DFT results

[PBEsol] monoclinic Li2SO4, -1.5% strain applied along the [010] axis: theoretical bandgap = 6.14 eV
[PET-OMat-S (machine-learned potential)] CoAuSn8 (No. 21): volume = 24.5 Å3/atom
[rSCAN] face-centered cubic W: density of states within about 0.2 eV of the Fermi energy = 1.269 states/eV per atom, ⟨vF⟩ = 4.878 10⁵ m/s
[PBE] ordered In0.5Ga0.5P0.5As0.5 (No. 6): E_f = -0.28 eV/atom